Computed values

Compound	Case	Theory	Near-Fermi-level density of states (DOS, window half-width ≈ 0.2 eV) [states/eV per atom]
fcc Cu (311) surface	17.0 Å film	LDA	0.288